{"compound": "chlorine-passivated germanium (110) surface", "system": "reaction P(SiH3)3(g) + Cl* → P(SiH3)2* + SiH3Cl(g) (exchange with a surface group; the two bonds swap partners) at a surface Ge atom, 1.36 nm² slab cell", "method": "RPBE//r²SCAN+rVV10", "remark": "not checked against measurements; includes the strain of a crowded layer", "forward reaction barrier from the adsorbed state [eV]": 3.47, "transition-state energy relative to the separated reactants [eV]": 3.65, "ΔE‡_rev (adsorbed products) [eV]": 0.07}
{"compound": "OH-terminated SiO2(101) (α-cristobalite, single silanols, 4.9 OH nm⁻²)", "system": "etch step (*O)3Si(CH3) + H(g) → (*O)3Si(CH2•) + H2(g) (H• taking H), periodic slab with a lateral area of 1.63 nm²", "method": "HSE06-D3(BJ)//r²SCAN+rVV10", "remark": "this method missed its lab check on barriers; semilocal DFT tends to lower or remove radicals' barriers", "ΔE‡ relative to the adsorbed reactants [eV]": 0.41, "transition-state energy relative to the separated reactants [eV]": 0.37, "ΔE‡_rev (adsorbed products → TS) [eV]": 0.36, "effective barrier (largest energy rise from an earlier to a later state along the pathway, including desorption) [eV]": 0.41}
{"compound": "Si(100)(2×1)-H, one H atop each dimer atom", "system": "etch step (*Si)2(*SiH)SiF + H2O2(g) → (*Si)2SiF(OH) + *SiH(OH) (H2O2 breaking the Si-Si dimer bond), lateral cell area of 1.18 nm²", "method": "HSE06-D3(BJ)//r²SCAN+rVV10 with a CCSD(T) cluster correction", "remark": "r2SCAN+rVV10 missed its lab check on barriers; a higher saddle may lie on the way; a lower path may exist; a structure isn't fully relaxed; other bonds change too", "activation energy barrier, intermediate as reference [eV]": 2.08}
{"compound": "NH2/NH-terminated amorphous Si3N4 (4.3 NH2/nm², 4.3 NH/nm²)", "system": "reaction NH2* + pyrrole → NC4H4* + NH3, lateral cell area: 1.16 nm²", "method": "rev-vdW-DF2//r²SCAN+rVV10", "remark": "r2SCAN+rVV10 missed its lab check on barriers; its edge-sharing tetrahedra may be unusually reactive; one patch of a glass that a learned potential made; the slab has a lower form", "transition-state energy relative to the adsorbed state [eV]": 1.57, "transition-state energy relative to the separated reactants [eV]": 0.85}
{"compound": "clean Si(001)-(2×1) with a single substitutional C in the top layer, at the nearest equivalent site not directly bonded to the reaction site", "system": "reaction SiH3CH3(g) → SiH2CH3* + H* (dissociative adsorption) at the two atoms of one dimer (bare Si and bare Si), 2.36 nm² slab cell", "method": "rev-vdW-DF2//r²SCAN+rVV10", "remark": "r2SCAN+rVV10 missed its lab check on barriers", "forward reaction barrier from the adsorbed state [eV]": 0.29, "transition-state energy relative to the separated reactants [eV]": -0.21, "reverse activation energy [eV]": 1.93}
{"compound": "TiN(100) (clean surface)", "system": "reaction Ru(PhEt)(Et-chd) → Ru(PhEt)* + Et-chd* (Ru(PhEt)(Et-chd) = (1-ethyl-1,4-cyclohexadiene)(ethylbenzene)ruthenium) at a full inhibitor layer of bis(dimethylamino)dimethylsilane (bound by SiMe2(NMe2)2 → SiC4H12N* + C2H6N*; 1.1 per nm²), lateral cell area: 1.78 nm²", "method": "optB88-vdW//r²SCAN+rVV10", "remark": "not checked against measurements; a spectator ligand has slipped on or left its metal; a structure isn't fully relaxed; from a constrained structure, not a true saddle; its electronic state is in doubt", "transition-state energy relative to the adsorbed state [eV]": 2.63}
{"compound": "amorphous SiBCN with 8 at.% H (Si28B24N54C8H10 model)", "system": "reaction Si-N + HF → Si-F + H-N of one molecule with one Si-N bond, for the bond with the lowest-lying transition state identified", "method": "PBE0-D3(BJ) on r²SCAN+rVV10 geometries", "remark": "barely checked against measurements; the glass is a bond-switching model; this glass's gap and easiest reactions may be those of defects; probably about 0.2 eV too low, to judge by coupled cluster on molecules; the molecule may have easier ways to react; the attacked bond doesn't fully break", "activation energy Ea from the lowest-energy pre-reaction state at the bond [eV]": 0.21}
{"compound": "uncovered Ru(0001) surface", "system": "etch step SF6(g) → 3 F (each on 1 Ru) + SF3 (near the surface, with no covalent bond to it), where the SF3 is held as a cation (SF6 breaking its S-F bond), lateral cell area of 1.01 nm²", "method": "RPBE//r²SCAN+rVV10", "remark": "not checked against measurements", "intrinsic barrier from the adsorbed state [eV]": 0.41, "transition-state energy relative to the separated reactants [eV]": 0.63, "reverse activation energy [eV]": 2.55, "overall activation barrier (maximum energy increase from any state to a subsequent one) [eV]": 0.63}
{"compound": "bare Mo(110) facet", "system": "reaction H2O → OH* + H* (dissociative adsorption), 1.12 nm² slab cell", "method": "r²SCAN+rVV10", "remark": "this method missed its lab check on barriers", "forward reaction barrier from the adsorbed state [eV]": 0.37, "transition-state energy relative to the separated reactants [eV]": -0.43, "reverse activation energy [eV]": 1.93}
{"compound": "hydroxylated m-ZrO2(-111) with 4.5 bridging OH/nm²", "system": "reaction O-H* + HfCp(NMe2)3 → O-Hf(NMe2)3* + CpH (HfCp(NMe2)3 = (cyclopentadienyl)tris(dimethylamido)hafnium), lateral cell area: 1.33 nm²", "method": "r²SCAN+rVV10", "remark": "this method missed its lab check on barriers; a lower, reacted state exists; includes a rearrangement of the surface; other bonds change too", "transition-state energy relative to the adsorbed state [eV]": 0.63}
{"compound": "clean rutile TiO2(110) surface", "system": "ligand transfer O* + Hacac → O-H* + acac*, which hands acac to a top Ti atom (originally bonded to 5 O), lateral cell area of 1.15 nm²", "method": "ωB97M-V//r²SCAN+rVV10", "remark": "not checked against measurements; sensitive to the slab's thickness", "intrinsic barrier from the adsorbed state [eV]": 0.33, "transition-state energy relative to the separated reactants [eV]": -1.45, "reverse activation energy [eV]": 0.95, "overall activation barrier (maximum energy increase from any state to a subsequent one) [eV]": 0.33}
{"compound": "amorphous Al2O3 with 7.2 OH per nm²", "system": "reaction PhCOOH → C7H5O2* + H* (by O-H scission; PhCOOH = benzoic acid), 1.11 nm² cell", "method": "rev-vdW-DF2//r²SCAN+rVV10", "remark": "r2SCAN+rVV10 missed its lab check on barriers; includes a surface proton's move; one patch of a glass that a learned potential made; other bonds change too; the slab has a lower form", "transition-state energy relative to the adsorbed state [eV]": 0.29}
{"compound": "otherwise H-covered Si(001)-2×1", "system": "reaction SiCl4(g) → SiCl3* + Cl* (dissociative adsorption) at the two atoms of one dimer (bare Ge and bare Ge), 2.36 nm² cell", "method": "rev-vdW-DF2//r²SCAN+rVV10", "remark": "r2SCAN+rVV10 missed its lab check on barriers", "forward reaction barrier from the adsorbed state [eV]": 0.52, "transition-state energy relative to the separated reactants [eV]": 0.11, "reverse activation energy [eV]": 1.72, "effective energy barrier (largest climb from any state to any later state on the path) [eV]": 0.52}
{"compound": "(0001) LaF3 surface", "system": "ligand transfer F* + Al(CH3)3 → CH3* + AlF(CH3)2, which hands CH3 to a top La atom (originally bonded to 9 F), lateral cell area of 1.33 nm²", "method": "rev-vdW-DF2//r²SCAN+rVV10", "remark": "r2SCAN+rVV10 missed its lab check on barriers; a higher saddle may lie on the way; a lower path may exist", "intrinsic barrier from the adsorbed state [eV]": 1.54, "transition-state energy relative to the separated reactants [eV]": 0.31, "barrier for the reverse step, starting from the adsorbed products [eV]": 0.38}
{"compound": "InN(0001) with H background coverage around the reaction site", "system": "reaction GaH(g) + NH2* → NH(GaH2)* (insertion in a surface bond) at a surface In atom, H coverage of 3/4 monolayer, adjacent In-H group, surface supercell of 1.30 nm²", "method": "r²SCAN+rVV10", "remark": "not checked against measurements; a lower path may exist; the surface rearranged as it relaxed", "forward reaction barrier from the adsorbed state [eV]": 2.64, "transition-state energy relative to the separated reactants [eV]": -0.38, "reverse activation energy [eV]": 1.47}